[HSE] ZrAgGa (Amm2, orthorhombic): N(E) within ~0.4 eV of EF = 0.485 states/eV per atom
[r²SCAN] MoS2 (R-3m): N(E) within ~0.4 eV of EF = 0.445 states/eV per atom
[LDA] ZrTa3Cr8 (P-4m2): N(E) within ~0.4 eV of EF = 0.969 states/eV per atom
[LDA] Ti2GeAsTe2 (P-4m2): N(E) within ~0.4 eV of EF = 0.457 states/eV per atom
[MS-PBEl] VO3 (R-3m, rhombohedral): N(E) within ~0.4 eV of EF = 0.571 states/eV per atom, largest single-site spin moment (m_max) = 0.000 μ_B
[LDA+U] ThCr2Si2-type GdIr2Si2, +1% biaxial strain in the (001) plane: N(E) within ~0.4 eV of EF = 0.349 states/eV per atom, largest single-site spin moment (m_max) = 6.931 μ_B
[LDA] Bi2Sn3Sb6 (R3m): N(E) within ~0.4 eV of EF = 0.398 states/eV per atom
[r²SCAN+rVV10+SOC] TaVGa2 (Pm): N(E) within ~0.4 eV of EF = 0.379 states/eV per atom
[BEEF-vdW] SnSb3 (Pmm2, orthorhombic): N(E) within ~0.4 eV of EF = 0.459 states/eV per atom
[rev-vdW-DF2] Nb4C2SeSTe2 (Cm): N(E) within ~0.4 eV of EF = 0.277 states/eV per atom
[r²SCAN+SOC] Mg6NiPtPd4 (I4/mmm), -0.8% uniaxial strain along [001]: N(E) within ~0.4 eV of EF = 0.300 states/eV per atom
[r²SCAN] LiPd2Au9 (P-3m1, trigonal): N(E) within ~0.4 eV of EF = 0.308 states/eV per atom
[r²SCAN+SOC] BaRu2O6 (P-31m): N(E) within ~0.4 eV of EF = 0.567 states/eV per atom
[r²SCAN+rVV10] Mo3TaSe6Te2 (P2/m): N(E) within ~0.4 eV of EF = 0.503 states/eV per atom
[LDA] Zr4PN3 (Pm-3m, cubic): N(E) within ~0.4 eV of EF = 0.361 states/eV per atom, G_VRH = 138.8 GPa, modulus of elasticity (Hill average) = 346.0 GPa, highest Γ-point phonon frequency of the simulation cell = 548.3 cm⁻¹, excess enthalpy over a mechanical mixture of Fm-3m ZrP and Fm-3m ZrN = 347.2 meV/atom, Poisson's ratio (Voigt–Reuss–Hill average) = 0.247
[LDA] ScMnCo4 (F-43m, cubic): N(E) within ~0.4 eV of EF = 1.243 states/eV per atom, electron spin polarization in an energy window around EF = -42.43 %, largest single-site spin moment (m_max) = 3.404 μ_B
[GGA-PBEsol] FeNi5Te6 (R-3): N(E) within ~0.4 eV of EF = 0.740 states/eV per atom, electron spin polarization in an energy window around EF = -6.35 %, G_VRH = 41.65 GPa, modulus of elasticity (Hill average) = 111.4 GPa, highest Γ-point phonon frequency of the simulation cell = 221.8 cm⁻¹, largest single-site spin moment (m_max) = 0.512 μ_B
[AM05] Sc4Mo4Sn3Ge (I4mm, tetragonal), on the lattice of Sc4Nb4Sn3Ge: N(E) within ~0.4 eV of EF = 0.875 states/eV per atom
[SG4] BaYAg4 (C2/m, monoclinic): N(E) within ~0.4 eV of EF = 0.593 states/eV per atom
[r²SCAN] SrPd2Pt2Ag (Imm2, orthorhombic): N(E) within ~0.4 eV of EF = 0.556 states/eV per atom, highest Γ-point phonon frequency of the simulation cell = 246.3 cm⁻¹, excess enthalpy over a mechanical mixture of F-43m SrPd4Ag and F-43m SrPt4Ag = -4.508 meV/atom
[MS-PBEl] Cr4IrRh3 (I4/mmm, tetragonal): N(E) within ~0.4 eV of EF = 0.928 states/eV per atom
[LDA] Ni2Ga2Ge (C2/m, monoclinic): N(E) within ~0.4 eV of EF = 0.306 states/eV per atom
[BEEF-vdW] TaVB4 (P6/mmm, hexagonal), 1 + 1 superlattice: N(E) within ~0.4 eV of EF = 0.412 states/eV per atom, unscreened plasma energy averaged over polarisation directions = 6.351 eV, ωp (basal plane) = 6.505 eV, bare c-axis plasma frequency ωp,c = 6.029 eV, orientationally averaged ρλ figure of merit = 7.244 10⁻¹⁶ Ω m², in-plane ρλ product = 6.912 10⁻¹⁶ Ω m²
[v2-sregTM] SrCoIn2 (Cmcm, orthorhombic): N(E) within ~0.4 eV of EF = 0.913 states/eV per atom
[GGA-PBEsol] Ag2AuCu2 (Cm, monoclinic): N(E) within ~0.4 eV of EF = 0.281 states/eV per atom, highest Γ-point phonon frequency of the simulation cell = 190.0 cm⁻¹, excess enthalpy over a mechanical mixture of C2/m Au3Cu2 and C2/m Ag3Cu2 = -20.64 meV/atom
[PBEsol+SOC] iron(II) carbodiimide (FeCN2) (R-3m, rhombohedral): N(E) within ~0.4 eV of EF = 0.501 states/eV per atom, largest single-site spin moment (m_max) = 3.324 μ_B, largest single-atom μ_orb (magnitude) = 0.063 μ_B
[r²SCAN] TiRh2Al3 (P4/mmm, tetragonal): N(E) within ~0.4 eV of EF = 0.439 states/eV per atom
[AM05] SrAuBi (F-43m, cubic): N(E) within ~0.4 eV of EF = 0.161 states/eV per atom
[vdW-DF3-opt2] NiPtPd8Bi2 (C2/m, monoclinic), at 1.5 GPa: N(E) within ~0.4 eV of EF = 0.885 states/eV per atom
[HSE] ordered MnAl0.5In1.5 (Fmmm, orthorhombic): N(E) within ~0.4 eV of EF = 0.380 states/eV per atom, electron spin polarization in an energy window around EF = -15.35 %, G_VRH = 31.03 GPa, modulus of elasticity (Hill average) = 75.94 GPa, highest Γ-point phonon frequency of the simulation cell = 277.1 cm⁻¹, largest single-site spin moment (m_max) = 4.120 μ_B
[AM05] B5N2SbPAs (Cm, monoclinic): N(E) within ~0.4 eV of EF = 0.059 states/eV per atom
[r²SCAN+D3(BJ)] rutile tungsten(IV) oxide: N(E) within ~0.4 eV of EF = 0.268 states/eV per atom